{"formula": "ZrTa4C5", "sg": "C2/m", "xc": "PBE", "N(E) within ~0.4 eV of E_F [states/eV per atom]": 0.298}
{"formula": "Hf2Pd", "sg": "I4/mmm", "case": "zirconium incorporated on the hafnium sublattice, 25% Zr", "xc": "MS2", "N(E) within ~0.4 eV of E_F [states/eV per atom]": 0.665}
{"formula": "Ba5Al5Pb", "sg": "P-6m2", "xc": "PBE+D3(BJ)", "N(E) within ~0.4 eV of E_F [states/eV per atom]": 0.454}
{"formula": "SnSi3Ge4", "sg": "R3m", "case": "neutral Si-on-Sn antisite, 32-atom cell", "xc": "GFN1-xTB (tight binding)", "N(E) within ~0.4 eV of E_F [states/eV per atom]": 0.074}
{"formula": "BaZrAl4SiGe3", "sg": "Pm", "xc": "vdW-DF-C09", "remark": "doubtful: the k-mesh, or the interpolation on it, may be too coarse", "N(E) within ~0.4 eV of E_F [states/eV per atom]": 0.372}
{"formula": "Ti2NbCN2", "sg": "Amm2", "case": "neutral N-on-C antisite (next to 2 Nb and 4 Ti), 24-atom cell", "xc": "r2SCAN", "N(E) within ~0.4 eV of E_F [states/eV per atom]": 0.385}
{"formula": "IrCoAl2", "sg": "P4/mmm", "case": "gold incorporated on the cobalt sublattice, 25% Au", "xc": "PBEsol", "N(E) within ~0.4 eV of E_F [states/eV per atom]": 0.374, "spin polarisation in the vicinity of the Fermi level [%]": 6.65, "total magnetization of the cell [μB]": 1.664, "highest spin moment of any atom [μB]": 0.561}
{"formula": "HfTiC2", "sg": "P4/mmm", "xc": "PBE", "N(E) within ~0.4 eV of E_F [states/eV per atom]": 0.150}
{"formula": "Zr2Ta5C7", "sg": "C2/m", "case": "neutral zirconium vacancy, 28-atom cell", "xc": "r2SCAN", "N(E) within ~0.4 eV of E_F [states/eV per atom]": 0.223}
{"formula": "YAgGe", "sg": "P31m", "xc": "PBEsol", "N(E) within ~0.4 eV of E_F [states/eV per atom]": 0.186}
{"formula": "Ti3Nb2CN4", "sg": "Cm", "case": "neutral nitrogen vacancy (site 3 of 4), 30-atom cell", "xc": "r2SCAN", "N(E) within ~0.4 eV of E_F [states/eV per atom]": 0.390}
{"formula": "B20 RhGe", "sg": "P213", "case": "Sb substituting for Ge, 1 in 16", "xc": "r2SCAN", "N(E) within ~0.4 eV of E_F [states/eV per atom]": 0.257}
{"formula": "NbWMo2S8", "sg": "P1", "case": "Bi substituting for S (site 6 of 8), 1 in 16", "xc": "PBEsol", "remark": "doubtful: the average over energy may be far from the value at the Fermi level itself, and can even change the other way", "N(E) within ~0.4 eV of E_F [states/eV per atom]": 0.249}
{"formula": "AlIn3", "sg": "Pm-3m", "xc": "rSCAN", "remark": "doubtful", "N(E) within ~0.4 eV of E_F [states/eV per atom]": 0.466}
{"formula": "C15 ZrMo2", "sg": "Fd-3m", "case": "hafnium incorporated on the zirconium sublattice, 25% Hf", "xc": "LDA", "N(E) within ~0.4 eV of E_F [states/eV per atom]": 0.614}
{"formula": "Co2NiSi6", "sg": "P-3m1", "xc": "SCAN", "N(E) within ~0.4 eV of E_F [states/eV per atom]": 0.222}
{"formula": "ε-TaN", "sg": "P-62m", "case": "neutral tantalum vacancy (6-fold site), 36-atom cell", "xc": "rev-vdW-DF2", "N(E) within ~0.4 eV of E_F [states/eV per atom]": 0.197}
{"formula": "Zr2CSn MAX phase", "sg": "P63/mmc", "case": "Ga substituting for Sn, 25% Ga", "xc": "LDA", "N(E) within ~0.4 eV of E_F [states/eV per atom]": 0.360}
{"formula": "CaMgNi4", "sg": "F-43m", "case": "Ag substituting for Mg, 1 in 4", "xc": "PBEsol", "N(E) within ~0.4 eV of E_F [states/eV per atom]": 0.936}
{"formula": "HfNb5N6", "sg": "P-6m2", "case": "carbon incorporated on the nitrogen sublattice (site 2 of 3), 16.7% C", "xc": "vdW-DF-C09", "N(E) within ~0.4 eV of E_F [states/eV per atom]": 0.276}
{"formula": "TaMoSe2Te2", "sg": "P-6m2", "xc": "r2SCAN", "remark": "doubtful", "N(E) within ~0.4 eV of E_F [states/eV per atom]": 0.494}
{"formula": "Ta3VW2N6", "sg": "Pmm2", "xc": "LDA", "N(E) within ~0.4 eV of E_F [states/eV per atom]": 0.351}
{"formula": "HfZr", "sg": "R-3m", "case": "scandium incorporated on the hafnium sublattice, 25% Sc", "xc": "rVV10", "N(E) within ~0.4 eV of E_F [states/eV per atom]": 1.519}
{"formula": "Co4Ni3Cu5", "sg": "Pmm2", "xc": "PBE", "N(E) within ~0.4 eV of E_F [states/eV per atom]": 1.034, "spin polarisation in the vicinity of the Fermi level [%]": -61.20, "highest spin moment of any atom [μB]": 1.742}